DFT results

## amorphous indium gallium zinc oxide with an atomic ratio of In:Ga:Zn = 1:3:2, Zn atom (neighbours O at 1.92, 1.97 and 2.31 Å; H at 1.57 Å; nearest metal Zn at 2.93 Å; 1.57 Å from the defect) at an O vacancy holding one H (charge -1; as H on metal; the missing O was bonded to 1 In, 1 Ga and 1 Zn; nearest metals Zn at 1.8 Å, In at 2.3 Å, Ga at 2.8 Å, Zn at 3.2 Å and Ga at 3.5 Å)
DFT-r2SCAN results
remark: such values missed their lab check; a learned potential made the glass; metals trap two of the electrons, and in HSE06 such forms are almost never as stable as charge +1; includes a lasting rearrangement of the glass
⁶⁷Zn quadrupolar coupling constant C_Q: 39.5 MHz
asymmetry parameter η of the electric field gradient tensor: 0.62

## amorphous InGaZnO4 of low density (5.24 g/cm³), Zn atom (bonded to 4 O; 3.49 Å from the defect) at interstitial H (charge +1; as a hydroxyl; nearest metals Ga at 2.4 Å, Zn at 2.5 Å, Ga at 2.7 Å, Ga at 3.4 Å and Zn at 3.5 Å)
LAK on r2SCAN geometries results
remark: such values missed their lab check; a learned potential made the glass
⁶⁷Zn quadrupolar coupling constant C_Q: -27.3 MHz